DFT results

- Cu(111)–CaMoO4(001) (scheelite structure) interface: r2SCAN+rVV10 with HSE06 band edges Schottky barrier Φn 0.619 eV